Calculated properties

formula	case	functional	remark	result
CH$_{3}$OH* → CH$_{3}$O* + H* step on rhodium(111) carrying 2.5 preadsorbed N,N'-dimethylacetamidinate (Me-amd) ligands per nm²	1.57 nm² cell, Me-amd: N,N'-dimethylacetamidinate	optB88-vdW//rev-vdW-DF2	the same calculation in rev-vdW-DF2 missed its lab check on clean surfaces' barriers; any barrier to entering the layer is left out	TS energy vs. gas-phase reactant -0.04 eV
the reaction CH3CH2OH* → CH3CH2O* + H* on Ru(0001) precovered with 4.9 C2H5 per nm²	1.02 nm² cell	optB88-vdW//rev-vdW-DF2	the same calculation in rev-vdW-DF2 missed its lab check on clean surfaces' barriers; the layer has a lower arrangement that the search missed; the layer rearranges into a lower form than its reference; the search may have missed a lower arrangement of the layer; any barrier to entering the layer is left out	TS energy vs. gas-phase reactant -0.19 eV
bond-breaking step MoOCl$_{3}$* → MoCl$_{3}$* + oxygen adatom on molybdenum (110) with a preadsorbed C$_{2}$H$_{5}$ density of 3.6 nm⁻²	1.12 nm² cell	RPBE//rev-vdW-DF2	the layer rearranges into a higher form than its reference, and a lower one may exist; only an estimate, as no saddle converged	TS energy vs. gas-phase reactant -1.61 eV; ΔE$_{a}$,app (covered − clean), with gas-phase reference states 1.12 eV
the reaction CH3OH* → CH2OH* + H* on Ir(211) precovered with 1.8 CH2CHCH2 per nm²	1.09 nm² cell	RPBE//rev-vdW-DF2	any barrier to entering the layer is left out	TS energy vs. gas-phase reactant 0.62 eV